formula; case; method; remark; min. principal dielectric constant (static); intermediate principal component of the diagonalized static dielectric tensor; largest eigenvalue of the static dielectric tensor
rutile-phase TiO2 containing 4 Al in place of Ti and 2 vacant O sites per 12 formula units; one quasi-random cell, stress-free, space group Pm, the ideal rutile cell's axes a ≤ b, single domain at 0 K and fixed strain; LDA; "the same calculation in r2SCAN+rVV10 missed its lab check; undoped rutile TiO2 comes out much too soft"; 31.2; 36.4; 40.2
perovskite PbTiO3; (001) film at +3% biaxial strain, space group Amm2, pseudocubic axes a ≤ b, single domain at 0 K and fixed strain; LDA; "the same calculation in r2SCAN+rVV10 missed its lab check; functionals give different space groups; the cell is polar, so this may be a frozen ferroelectric's response"; 26.1; 114; 303